Computed values

Task: estimate the DFT (PBEsol) result for TiCdGa2 [P4/mmm].
Answer: formation energy -0.28 eV per atom

Q: What does PET-OMat-S (machine-learned potential) give for BaRu2Cd [R-3m]?
A: The elastic constant C44 is 8.64 GPa, the Poisson's ratio (Hill average) is 0.394, the longitudinal speed of sound in a polycrystal is 3.459 km/s, the transverse speed of sound in a polycrystal is 1.445 km/s and the elastic Debye temperature is 162.2 K.